First-principles data

| compound | case | method | remark | result |
|---|---|---|---|---|
| near-interface Si dangling bond backed by three C, SiO2 on the polar faces of 4H-SiC, model 3 | 0.6 Å into the 4H-SiC from interface 1, the Si face, (0001), of 4H-SiC against SiO2, total charge 0, reaction: Si• + H2O → Si-OH + H | HSE | one path at one site in one model; the released atom ends up bonded, not free; not checked against measurements | energy of the reaction-path starting point relative to the neutral dangling bond and H2O at infinite separation -0.04 eV; EFS relative to neutral DB + H2O(g) -2.33 eV |
| Ga DB backed by three N atoms near the interface of SiO2 with the polar faces of Al0.25Ga0.75N | 0.6 Å into the Al0.25Ga0.75N from interface 1, the metal face, (0001), of Al0.25Ga0.75N against SiO2, total charge 0, reaction: Ga• + H2O → Ga-OH + H | RPBE | one path at one site in one model; the released atom ends up bonded, not free; not checked against measurements | energy of the reaction-path starting point relative to the neutral dangling bond and H2O at infinite separation -1.27 eV |
| As dangling bond (backed by three Ga) near the interface of HfO2 on GaAs(110) | 1.2 Å into the GaAs from interface 2, the lower (110) face of GaAs against HfO2, total charge 0, reaction: As• + H2O → As-OH + H | HSE | one path at one site in one model; the released atom ends up bonded, not free; an end point may not be fully relaxed; the path dips below its start; not checked against measurements | energy of the reaction-path starting point relative to the neutral dangling bond and H2O at infinite separation -0.35 eV |